Within RPBE on rescaled rev-vdW-DF2 geometries, subsurface N_i in Al3Ta(110) (Al termination) (least strongly bound atom of the N adlayer (4.3 nm⁻², 3 per cell), lowest-energy site at a depth of up to 2.15 Å, other adatoms remaining on the surface) (remark: the same calculation in rev-vdW-DF2 missed its lab check on pure metals) is found to have an energy relative to N on the surface of 0.13 eV.

subsurface N_i in ZrSi2(021) (Si termination) (axes c < a < b, the most weakly bound atom of an adsorbed layer of 4.9 N atoms/nm² (3 per cell), with the others left on the surface, most stable site 2.58 to 5.16 Å deep) was studied in RPBE on rescaled rev-vdW-DF2 geometries (remark: the same calculation in rev-vdW-DF2 missed its lab check on pure metals), where its energy relative to N on the surface equals 2.00 eV.

subsurface interstitial N under the Mo(111) surface (the most weakly bound atom of an adsorbed layer of 9.7 N atoms/nm² (5 per cell), with the others left on the surface, most stable site 2.15 to 4.3 Å deep) was studied in rev-vdW-DF2 (remark: this method missed its lab check on pure metals; the layer reconstructs the surface, and other reconstructions may be lower), where its energy relative to N on the surface equals 1.06 eV.